Calculated properties

CeGe2MnNi [I-4m2] by DFT (LDA) → max. atomic spin moment m_s 2.569 μ_B
Li3NpO4 [Fmmm] by N12 → max. atomic spin moment m_s 2.183 μ_B
S3SeVW [P3m1], at a pressure of 6 GPa by HISS → max. atomic spin moment m_s 1.161 μ_B
Ce2Cu2O2STe [Imma] by HSEsol → max. atomic spin moment m_s 0.964 μ_B